DFT results

HSE06 predicts that monoclinic ordered Sn₀.₆₂₅Si₀.₃₇₅ (space group Cm) has an enthalpy of formation of 0.1 eV/atom.
r²SCAN predicts that NbPdSi (space group P63/mmc) has an enthalpy of formation of -0.5 eV/atom.
r²SCAN+D4 gives ZnAsSe2S (space group P-1) an enthalpy of formation of -0.3 eV/atom.
PBEsol gives orthorhombic Bi₆Mg₄O₁₃ (space group Amm2) an enthalpy of formation of -1.7 eV/atom.